DFT results

low-density a-InGaZnO4 (ρ = 5.53 g/cm³), O atom (bonded to 3 In and 1 Ga; to 2 In and 1 Ga without the defect; 2.46 Å from the defect) at an O vacancy (charge 0; the missing O was bonded to 1 In and 2 Ga; nearest metals Ga at 1.5 Å, In at 1.7 Å, Ga at 2.5 Å, Zn at 3.3 Å and In at 3.4 Å) by r2SCAN meta-GGA (remark: not checked against measurements; a learned potential made the glass; with the core hole its sign may differ) => initial-state contribution to the O 1s binding energy shift from the average over O atoms in the defect-free film 0.38 eV, O 1s BE shift (initial state only, same atom, defective minus pristine) 0.62 eV